{"compound": "LaGa₂Sn", "space_group": "P4/mmm, #123", "method": "r²SCAN", "volume [Å3/atom]": 23.9}
{"compound": "Hg₃Tl₆SeS₂", "space_group": "C2/m, #12", "method": "r2SCAN+rVV10", "absorptive part of the interband relative permittivity at 0.5 eV": 2.2, "absorptive part of the interband relative permittivity at 0.75 eV": 1.3, "absorptive part of the interband relative permittivity at 1 eV": 1.5, "absorptive part of the interband relative permittivity at 1.25 eV": 2.6, "absorptive part of the interband relative permittivity at 1.5 eV": 6.4, "absorptive part of the interband relative permittivity at 2 eV": 10}
{"compound": "Ba₂RhSb", "space_group": "Amm2, #38", "method": "r2SCAN+rVV10", "average interband ε₂ between 800 and 2500 nm": 9.5}
{"compound": "Y2Pd3Au2", "space_group": "C2/m", "method": "r²SCAN", "elastic constant C44 [GPa]": 66.7, "elastic constant C55 [GPa]": 35.2, "elastic constant C66 [GPa]": 56.8, "elastic constant C15 [GPa]": -16.8, "elastic constant C25 [GPa]": -2.8, "elastic constant C35 [GPa]": -5.8}
{"compound": "AsTe₂", "space_group": "Pnma, #62", "method": "r2SCAN+rVV10", "density of states at the Fermi energy including spin-orbit interaction [per eV per atom]": 0.32}
{"compound": "Pd₄AgAu₄", "space_group": "I4/mmm, #139", "method": "r²SCAN", "calculated E_g [eV]": 0.00}
{"compound": "SrCa2SnS4", "space_group": "P2/m", "method": "r2SCAN+rVV10", "calculated minimum direct band gap [eV]": 2.31, "calculated E_g^SOC [eV]": 2.03}
{"compound": "Zr₈Fe₂Pd", "space_group": "C2/m, #12", "method": "r²SCAN", "zirconium 4d occupation number per atom": 3.1, "centroid of the occupied Zr 4d PDOS (E_F = 0) [eV]": -1.78, "iron 3d occupation number per atom": 6.9, "centroid of the occupied Fe 3d PDOS (E_F = 0) [eV]": -1.86, "palladium 4d occupation number per atom": 9.2, "centroid of the occupied Pd 4d PDOS (E_F = 0) [eV]": -3.98}
{"compound": "CsAlSi₃O₈", "space_group": "P1̄, #2", "method": "r2SCAN shifted to the HSE06 gap", "energy at which direct absorption first reaches 1 per micrometre [eV]": 7.83, "calculated absorption onset relative to the band gap [eV]": 0.97, "energy at which direct absorption first reaches 10 per micrometre [eV]": 8.81, "direct contribution to the absorption coefficient at 589 nm [per μm]": 0.00, "ideal solar cell efficiency for a 0.5 μm thick absorber with direct absorption only [%]": 0.0}
{"compound": "CaB₄", "space_group": "P4/mbm, #127", "method": "r²SCAN", "ħω_p (intraband, unscreened) [eV]": 2.77, "lowest principal unscreened plasma frequency [eV]": 2.59, "lowest plasmon energy [eV]": 17.90, "interband transition threshold [eV]": 0.52, "solar-weighted absorptance of an optically thick sample [%]": 69, "visible light transmission (VLT) through a 10 nm film [%]": 55}
{"compound": "SrF", "space_group": "P4/nmm", "method": "r2SCAN+rVV10", "shortest Sr–F distance [Å]": 2.49}
{"compound": "Dy₂AuAl₆Si₄", "space_group": "R3̄m, #166", "method": "r²SCAN", "density of states at the Fermi energy including spin-orbit interaction [per eV per atom]": 0.22}